Simulation summary

Ga$_{9}$Ni$_{13}$ (space group No. 12) by r2SCAN → mean Bader charge (Ni) -0.26 e, mean Bader charge (Ga) 0.37 e